w-aluminum nitride, O_{N}-O_{N} associate, charge +1, spin 1/2, about Cs symmetry, nucleus: Al with 2 N at 1.88 to 1.91 Å and 2 O at 1.99 to 2.00 Å, with the most spin
functional: HSE
remark: this charge is never the stable one; the isotropic part lacks core polarization
isotropic component of the aluminum-27 hyperfine interaction: 432 MHz
²⁷Al anisotropic hyperfine constant b (A∥ = a + 2b): 21.6 MHz